Computed values

formula; system; functional; remark; result
amorphous SiO2 with 4.1 OH per nm²; reaction O-H* + SiH3(NSi2H6) → O-SiH2(NSi2H6)* + H2, 1.45 nm² cell, gas at 10 Pa; transition-state theory on HSE06-D3(BJ)//r²SCAN+rVV10; "r2SCAN+rVV10 missed its lab check on sticking probabilities; one patch of a glass that a learned potential made; the slab has a lower form; with estimated vibrations"; "log10(r_net / s⁻¹) per site at 150 °C, competing reactions neglected -9.8; log10(r_net / s⁻¹) per site at 250 °C, competing reactions neglected -8.3; log10(r_net / s⁻¹) per site at 350 °C, competing reactions neglected -7.3; log10(r_net / s⁻¹) per site at 450 °C, competing reactions neglected -6.6"
the reaction CH3NH2* → CH3* + NH2* on Si-terminated TiSi(210) (axes b < c < a); -; RPBE//rev-vdW-DF2; not checked against measurements; reaction energy at infinite separation of the adsorbed species 0.30 eV
silicon (Si); B(Si) defect, charge state -1, free-carrier scattering neglected, defect concentration 1 × 10²⁰ cm⁻³, T = 300 K, RTA; r²SCAN + T-matrix and Boltzmann transport; this method missed its lab check on dopants that give free carriers; "frequency below which phonons carry 50% of the heat 2.3 THz; phonon mean free path at 50% cumulative thermal conductivity 920 nm"
polar orthorhombic ZrO2 (space group 29) with cation-site Ca at 3.12% and compensating O vacancies on 1.56% of the O sublattice; (001)-oriented film at -2% epitaxial strain, biaxial, one Zr31CaO63 special quasirandom structure, uniform switching through the Pbcm phase, oxygen ions passing through the cation planes; r²SCAN+rVV10; not checked against measurements; "transition-state energy for polarization switching, relative to the initial polar state 119.2 meV per formula unit; end-point energy difference of the switching path (final minus initial) at fixed dopant arrangement -0.1 meV per formula unit; P_sp (half the switching charge along c) 63.9 μC/cm2"